Simulation summary

tetragonal Ti₂HfNbC₄ (P4mm) | PET-MAD-S 1.6 (machine-learned potential) | elastic stiffness c44 155.2 GPa | Poisson's ratio from the Hill-averaged bulk and shear moduli 0.201 | longitudinal wave speed cL in a polycrystal 7.884 km s⁻¹ | shear sound speed (polycrystalline) 4.822 km s⁻¹ | θD from elastic constants 711.4 K
tetragonal MoRuHg (I4mm) | PET-OMAD-S (machine-learned potential) | elastic stiffness c44 82.91 GPa | Poisson's ratio from the Hill-averaged bulk and shear moduli 0.323 | longitudinal wave speed cL in a polycrystal 4.379 km s⁻¹ | shear sound speed (polycrystalline) 2.240 km s⁻¹ | θD from elastic constants 295.5 K
cubic NaLi₂As (Fm3̄m) | GGA-PBEsol | elastic stiffness c44 31.55 GPa | Poisson's ratio from the Hill-averaged bulk and shear moduli 0.200 | longitudinal wave speed cL in a polycrystal 4.994 km s⁻¹ | shear sound speed (polycrystalline) 3.059 km s⁻¹ | θD from elastic constants 397.1 K
Pb4HgS3Se2 (I4mm) | MACE-MPA-0 (machine-learned potential) | elastic stiffness c44 10.38 GPa | Poisson's ratio from the Hill-averaged bulk and shear moduli 0.304 | longitudinal wave speed cL in a polycrystal 2.874 km s⁻¹ | shear sound speed (polycrystalline) 1.524 km s⁻¹ | θD from elastic constants 167.8 K
trigonal Ir₂Zn₃ (P3̄m1) | PET-OMat-S (machine-learned potential) | elastic stiffness c44 26.73 GPa | Poisson's ratio from the Hill-averaged bulk and shear moduli 0.359 | longitudinal wave speed cL in a polycrystal 4.065 km s⁻¹ | shear sound speed (polycrystalline) 1.905 km s⁻¹ | θD from elastic constants 252.3 K
tetragonal Y₂GaAlC (P4/mmm) | PET-OMat-S (machine-learned potential) | elastic stiffness c44 65.78 GPa | Poisson's ratio from the Hill-averaged bulk and shear moduli 0.197 | longitudinal wave speed cL in a polycrystal 5.998 km s⁻¹ | shear sound speed (polycrystalline) 3.685 km s⁻¹ | θD from elastic constants 450.5 K
cubic MgLiCuZn (F4̄3m) | GGA-PBEsol | elastic stiffness c44 47.19 GPa | Poisson's ratio from the Hill-averaged bulk and shear moduli 0.358
PtPbPO6 (P312) | MACE-MPA-0 (machine-learned potential) | elastic stiffness c44 32.83 GPa | Poisson's ratio from the Hill-averaged bulk and shear moduli 0.279 | longitudinal wave speed cL in a polycrystal 4.497 km s⁻¹ | shear sound speed (polycrystalline) 2.492 km s⁻¹ | θD from elastic constants 349.5 K
Mo2Nb3N5 (P-6m2) | PET-OMat-S (machine-learned potential) | elastic stiffness c44 150.8 GPa | Poisson's ratio from the Hill-averaged bulk and shear moduli 0.270 | longitudinal wave speed cL in a polycrystal 8.169 km s⁻¹ | shear sound speed (polycrystalline) 4.586 km s⁻¹ | θD from elastic constants 688.8 K
Ta3Ti2CN4 (P-6m2) | PET-OMat-S (machine-learned potential) | elastic stiffness c44 86.95 GPa | Poisson's ratio from the Hill-averaged bulk and shear moduli 0.276 | longitudinal wave speed cL in a polycrystal 6.627 km s⁻¹ | shear sound speed (polycrystalline) 3.684 km s⁻¹ | θD from elastic constants 554.4 K
tetragonal FeIr₂Al₃ (P4/mmm) | MACE-MPA-0 (machine-learned potential) | elastic stiffness c44 133.3 GPa | Poisson's ratio from the Hill-averaged bulk and shear moduli 0.270 | longitudinal wave speed cL in a polycrystal 5.982 km s⁻¹ | shear sound speed (polycrystalline) 3.358 km s⁻¹ | θD from elastic constants 473.6 K
tetragonal NaCd₂GaO₄ (I4̄2m) | MACE-MPA-0 (machine-learned potential) | elastic stiffness c44 42.52 GPa | Poisson's ratio from the Hill-averaged bulk and shear moduli 0.360 | longitudinal wave speed cL in a polycrystal 4.597 km s⁻¹ | shear sound speed (polycrystalline) 2.152 km s⁻¹ | θD from elastic constants 290.8 K
YScCdAg (P4mm) | PET-MAD-S 1.6 (machine-learned potential) | elastic stiffness c44 40.12 GPa | Poisson's ratio from the Hill-averaged bulk and shear moduli 0.300 | longitudinal wave speed cL in a polycrystal 4.105 km s⁻¹ | shear sound speed (polycrystalline) 2.195 km s⁻¹ | θD from elastic constants 257.2 K
tetragonal MgAg₂GeS₄ (I4̄) | PET-MAD-S 1.6 (machine-learned potential) | elastic stiffness c44 19.47 GPa | Poisson's ratio from the Hill-averaged bulk and shear moduli 0.374 | longitudinal wave speed cL in a polycrystal 4.272 km s⁻¹ | shear sound speed (polycrystalline) 1.916 km s⁻¹ | θD from elastic constants 228.3 K
tetragonal BaAuZn₃ (I4mm) | PET-MAD-S 1.6 (machine-learned potential) | elastic stiffness c44 24.67 GPa | Poisson's ratio from the Hill-averaged bulk and shear moduli 0.354 | longitudinal wave speed cL in a polycrystal 3.140 km s⁻¹ | shear sound speed (polycrystalline) 1.492 km s⁻¹ | θD from elastic constants 177.5 K
IrPtGe (F-43m) | HSE | elastic stiffness c44 65.16 GPa | Poisson's ratio from the Hill-averaged bulk and shear moduli 0.339 | longitudinal wave speed cL in a polycrystal 4.660 km s⁻¹ | shear sound speed (polycrystalline) 2.298 km s⁻¹ | θD from elastic constants 305.8 K
Ba2SrZn2 (P-3m1) | MACE-MPA-0 (machine-learned potential) | elastic stiffness c44 12.62 GPa | Poisson's ratio from the Hill-averaged bulk and shear moduli 0.265 | longitudinal wave speed cL in a polycrystal 2.826 km s⁻¹ | shear sound speed (polycrystalline) 1.598 km s⁻¹ | θD from elastic constants 156.1 K
tetragonal SrLa₂ (I4/mmm) | PET-OMat-S (machine-learned potential) | elastic stiffness c44 14.33 GPa | Poisson's ratio from the Hill-averaged bulk and shear moduli 0.277 | longitudinal wave speed cL in a polycrystal 2.596 km s⁻¹ | shear sound speed (polycrystalline) 1.441 km s⁻¹ | θD from elastic constants 137.4 K
cubic TiRuAl₂ (F4̄3m) | r²SCAN | elastic stiffness c44 125.4 GPa | Poisson's ratio from the Hill-averaged bulk and shear moduli 0.340
hexagonal Ag₃Al (P6̄m2) | PET-OMAD-S (machine-learned potential) | elastic stiffness c44 28.41 GPa | Poisson's ratio from the Hill-averaged bulk and shear moduli 0.374 | longitudinal wave speed cL in a polycrystal 4.106 km s⁻¹ | shear sound speed (polycrystalline) 1.839 km s⁻¹ | θD from elastic constants 243.4 K
tetragonal ScTiPt₂ (P4/mmm) | PET-OMat-S (machine-learned potential) (remark: doubtful: the cell is unstable against strain in DFT) | elastic stiffness c44 42.19 GPa | Poisson's ratio from the Hill-averaged bulk and shear moduli 0.397
GdOH (P4/nmm) | r²SCAN | elastic stiffness c44 90.46 GPa | highest spin moment of any atom 6.927 μ_B | Poisson's ratio from the Hill-averaged bulk and shear moduli 0.233 | longitudinal wave speed cL in a polycrystal 5.525 km s⁻¹ | shear sound speed (polycrystalline) 3.259 km s⁻¹ | θD from elastic constants 479.0 K
cubic Ag₃TaSe₄ (P4̄3m) | GGA-PBEsol | elastic stiffness c44 8.22 GPa | Poisson's ratio from the Hill-averaged bulk and shear moduli 0.297 | longitudinal wave speed cL in a polycrystal 2.636 km s⁻¹ | shear sound speed (polycrystalline) 1.417 km s⁻¹ | θD from elastic constants 154.2 K
HgP2 (I4122) | GGA-PBEsol (remark: doubtful: two programs disagree under PBEsol) | elastic stiffness c44 -12.39 GPa